hexagonal Sn₄Ti₅ in P6₃/mcm, no. 193 | DFT (PBEsol) | D_calc: 7.11 g cm⁻³ | E_hull (compound itself excluded from the hull): 13 meV atom⁻¹ | total density of states (TDOS) at EF: 0.70 per eV per atom
orthorhombic PSbSnZn in I2₁2₁2₁, no. 24 | r²SCAN+rVV10 | D_calc: 5.28 g cm⁻³ | crystal binding energy relative to isolated atoms: 2.99 eV atom⁻¹